DFT results

[optB86b-vdW on r²SCAN geometries] CTa2 (P-3m1, trigonal), vacancy-assisted Os migration, replacing tantalum, with a tantalum-site vacancy as its partner (remark: not checked against measurements): solute–vacancy binding energy (positive = attractive) = 0.38 eV
[r²SCAN] Ni3Si (Pm-3m, cubic), vacancy-assisted Nb migration, replacing nickel, with a nickel-site vacancy as its partner (remark: not checked against measurements): solute–vacancy binding energy (positive = attractive) = 0.43 eV
[PBEsol on r²SCAN geometries] Al3Nb (I4/mmm, tetragonal), vacancy-assisted Na migration, replacing aluminum, with an aluminum-site vacancy as its partner (remark: not checked against measurements): solute–vacancy binding energy (positive = attractive) = -0.09 eV
[r²SCAN] CNb (Fm-3m, cubic), vacancy-assisted Ga migration, replacing niobium, with a niobium-site vacancy as its partner (remark: not checked against measurements): solute–vacancy binding energy (positive = attractive) = 0.01 eV
[PBEsol on r²SCAN geometries] NTa (P-62m, hexagonal), vacancy-assisted Mn migration, replacing tantalum, with a tantalum-site vacancy as its partner (remark: not checked against measurements; may not be converged with the cell's size): solute–vacancy binding energy (positive = attractive) = -0.31 eV
[PBEsol on r²SCAN geometries] Al3Sc (Pm-3m, cubic), vacancy-assisted K migration, replacing aluminum, with an aluminum-site vacancy as its partner (remark: not checked against measurements): solute–vacancy binding energy (positive = attractive) = 0.93 eV
[r²SCAN] TiN (Fm-3m), Bi migration by the vacancy mechanism, on Ti's site, paired with a vacancy of Ti (remark: not checked against measurements): solute–vacancy binding energy (positive = attractive) = 0.49 eV
[PBEsol on r²SCAN geometries] AlIr (Pm-3m, cubic), vacancy-assisted Re migration, replacing iridium, with an iridium-site vacancy as its partner (remark: not checked against measurements; may not be converged with the cell's size): solute–vacancy binding energy (positive = attractive) = -0.18 eV
[RPBE on r²SCAN geometries] RuSi (Pm-3m), Li migration by the vacancy mechanism, on Si's site, paired with a vacancy of Si (remark: not checked against measurements; may not be converged with the cell's size): solute–vacancy binding energy (positive = attractive) = -0.31 eV
[RPBE on r²SCAN geometries] AuAl2 (Fm-3m), Pd migration by the vacancy mechanism, on Al's site, paired with a vacancy of Al (remark: not checked against measurements): solute–vacancy binding energy (positive = attractive) = 0.46 eV
[optB86b-vdW on r²SCAN geometries] B2Zr (P6/mmm, hexagonal), vacancy-assisted Pd migration, replacing zirconium, with a zirconium-site vacancy as its partner (remark: not checked against measurements; may not be converged with the cell's size): solute–vacancy binding energy (positive = attractive) = 0.23 eV
[optB86b-vdW on r²SCAN geometries] Ti2CN (I41/amd), Ca migration by the vacancy mechanism, an ordered alloy, on Ti's site, paired with a vacancy of Ti (remark: not checked against measurements): solute–vacancy binding energy (positive = attractive) = 0.00 eV
[PBEsol on r²SCAN geometries] HfN (Fm-3m, cubic), vacancy-assisted Sb migration, replacing nitrogen, with a nitrogen-site vacancy as its partner (remark: not checked against measurements): solute–vacancy binding energy (positive = attractive) = 0.33 eV
[RPBE on r²SCAN geometries] B2Ti (P6/mmm, hexagonal), vacancy-assisted Sc migration, replacing titanium, with a titanium-site vacancy as its partner (remark: not checked against measurements; may not be converged with the cell's size): solute–vacancy binding energy (positive = attractive) = -0.11 eV
[RPBE on r²SCAN geometries] Mo3Si (Pm-3n, cubic), vacancy-assisted Ga migration, replacing molybdenum, with a molybdenum-site vacancy as its partner (remark: not checked against measurements): solute–vacancy binding energy (positive = attractive) = 0.65 eV
[PBEsol on r²SCAN geometries] AlSc (Pm-3m, cubic), vacancy-assisted La migration, from substitutional La on the Al sublattice plus an Al vacancy, the most stable pair having La on an Sc site (remark: not checked against measurements; may not be converged with the cell's size; the host rearranges differently round the pair and the lone vacancy): solute–vacancy binding energy (positive = attractive) = 1.02 eV
[optB86b-vdW on r²SCAN geometries] NTi2 (P42/mnm, tetragonal), vacancy-assisted Sb migration, replacing titanium, with a titanium-site vacancy as its partner (remark: not checked against measurements; may not be converged with the cell's size; the host rearranges differently round the pair and the lone vacancy): solute–vacancy binding energy (positive = attractive) = 2.40 eV
[r²SCAN] V2N (P-31m), Li migration by the vacancy mechanism, on V's site, paired with a vacancy of V (remark: not checked against measurements; a structure wasn't relaxed in its final electronic state): solute–vacancy binding energy (positive = attractive) = 0.49 eV
[RPBE on r²SCAN geometries] NNb2 (P-31m, trigonal), vacancy-assisted Rh migration, replacing niobium, with a niobium-site vacancy as its partner (remark: not checked against measurements): solute–vacancy binding energy (positive = attractive) = 0.47 eV
[PBEsol on r²SCAN geometries] NbSi2 (P6222, hexagonal), vacancy-assisted Au migration, replacing niobium, with a niobium-site vacancy as its partner (remark: not checked against measurements): solute–vacancy binding energy (positive = attractive) = 0.28 eV
[PBEsol on r²SCAN geometries] CZr (Fm-3m, cubic), vacancy-assisted Li migration, replacing zirconium, with a zirconium-site vacancy as its partner (remark: not checked against measurements): solute–vacancy binding energy (positive = attractive) = 3.53 eV
[PBEsol on r²SCAN geometries] CuAl2 (I4/mcm), Re migration by the vacancy mechanism, on Al's site, paired with a vacancy of Al (remark: not checked against measurements): solute–vacancy binding energy (positive = attractive) = 0.16 eV
[r²SCAN] Re (P63/mmc, hexagonal), vacancy-assisted La migration, replacing rhenium, with a rhenium-site vacancy as its partner (remark: not checked against measurements; may not be converged with the cell's size): solute–vacancy binding energy (positive = attractive) = 2.06 eV
[r²SCAN] WSi2 (I4/mmm), Os migration by the vacancy mechanism, on W's site, paired with a vacancy of W (remark: not checked against measurements; may not be converged with the cell's size): solute–vacancy binding energy (positive = attractive) = 0.24 eV
[r²SCAN] C2SiTi3 (P63/mmc, hexagonal), vacancy-assisted vanadium migration, replacing silicon, with a silicon-site vacancy as its partner (remark: not checked against measurements): solute–vacancy binding energy (positive = attractive) = -0.03 eV
[r²SCAN] CTa (Fm-3m, cubic), vacancy-assisted Pd migration, replacing carbon, with a carbon-site vacancy as its partner (remark: not checked against measurements): solute–vacancy binding energy (positive = attractive) = 0.11 eV
[PBEsol on r²SCAN geometries] CMo2 (Pbcn, orthorhombic), vacancy-assisted Sb migration, on the Mo site, paired with a V_Mo, axes a < c < b (remark: not checked against measurements; the host rearranges differently round the pair and the lone vacancy): solute–vacancy binding energy (positive = attractive) = 2.11 eV
[optB86b-vdW on r²SCAN geometries] Si2Zr (Cmcm, orthorhombic), vacancy-assisted La migration, on Si's site, paired with a Si vacancy, axes c < a < b (remark: not checked against measurements): solute–vacancy binding energy (positive = attractive) = 2.56 eV
[RPBE on r²SCAN geometries] AlRh (Pm-3m, cubic), vacancy-assisted Sn migration, from substitutional Sn on the Rh sublattice plus an Rh vacancy, the most stable pair having Sn on an Al site (remark: not checked against measurements; may not be converged with the cell's size; the host rearranges differently round the pair and the lone vacancy): solute–vacancy binding energy (positive = attractive) = 0.44 eV
[RPBE on r²SCAN geometries] TiSi2 (Fddd), Rh migration by the vacancy mechanism, starting from Rh on Si's site and a vacancy of Si, whose lowest pair has Rh moved to Ti's site, axes a < b < c (remark: not checked against measurements; the host rearranges differently round the pair and the lone vacancy): solute–vacancy binding energy (positive = attractive) = 1.13 eV
[RPBE on r²SCAN geometries] AlMo3 (Pm-3n, cubic), vacancy-assisted Ag migration, replacing molybdenum, with a molybdenum-site vacancy as its partner (remark: not checked against measurements): solute–vacancy binding energy (positive = attractive) = 1.32 eV
[optB86b-vdW on r²SCAN geometries] MoP (P-6m2, hexagonal), vacancy-assisted Rh migration, replacing molybdenum, with a molybdenum-site vacancy as its partner (remark: not checked against measurements): solute–vacancy binding energy (positive = attractive) = 0.23 eV